Simulation summary

gamma-C2S (Pnma), (011) surface
functional: DFT-r2SCAN
surface energy: 1.22 J/m²